Formula  Space group  System  Theory  Remark  Result
PdPtTe2Se2  Pm, #6  -  GGA-PBE  -  volume per atom 23.0 Å³/atom
MoHfO4  P2_1, #4  -  PET-OMat-S (machine-learned potential)  -  lowest ω_opt(Γ) (< 0 if imaginary) 100.7 cm⁻¹
SnSi5C6  P3m1  -2.4% biaxial strain in the (0001) plane, other dimensions held  PBE+D3  -  orientationally averaged effective hole mass (harmonic average) 0.614 m0; strain energy per atom 22.63 meV per atom; mean in-plane stress σ∥ (positive = tensile) -14.16 GPa
HgBaTe2  R-3m, #166  -  SCAN  -  computed minimum vertical band gap 0.416 eV
ordered Ga0.5Al0.5As  P3m1, #156  +3.6% biaxial strain in the (0001) plane  r2SCAN meta-GGA  -  lattice parameter along the a axis 4.144 Å; unit-cell edge length c 13.01 Å; ρ_calc 4.233 g/cc; mean distance to the closest neighbouring atom 2.473 Å; min. As–1NN distance 2.472 Å; first-shell As bond distance (max.) 2.519 Å
Ga3InSe2S2  P3m1, #156  at 6 GPa  PBE+D3(BJ)  without LO-TO splitting  highest Γ-point phonon frequency 350 cm⁻¹
PbSiCSn  Cm, #8  -  GGA-PBEsol  -  volume per atom 20.7 Å³/atom
PbSnNb2O6  P4/mmm  -  WC  -  computed band gap 0.00 eV
ordered InP0.5As0.5  P3m1, #156  -  PET-OMat-S+D3(BJ) (machine-learned potential)  without LO-TO splitting  highest Γ-point phonon frequency 320 cm⁻¹
Pd3Fe2Mn  Pmmm, #47  -  MACE-MPA-0 (machine-learned potential)  -  formation energy from the elements -0.09 eV/atom
Al2NP  R3m, #160  -  revPBE  -  lowest ω_opt(Γ) (< 0 if imaginary) 151.7 cm⁻¹
Ga2Al2P2AsSb  Cm, #8  -0.5% biaxial strain in the (100) plane  GGA-PBEsol  -  first-shell As bond distance (max.) 2.475 Å; out-of-plane strain normal to (100) 0.256 %